Simulation summary

Task: estimate the binary-encounter-Bethe (BEB) theory on G0W0 levels//ωB97X-D3(BJ) result for gaseous SiMe2(SiH3) (name: dimethyl(silyl)silicon) (remark: this method missed its lab check).
Answer: maximum total electron ionization cross section σ_max 15.2 Å²